Computed values

Mg3ZnO4 (Cmmm) (on the lattice of Mg3MnO4) was studied in PET-OMat-S (machine-learned potential), where its bulk modulus equals 131 GPa.
Nb3Mo3SnGe (R3, rhombohedral) was studied in PET-OMAD-S (machine-learned potential), where its bulk modulus equals 189 GPa.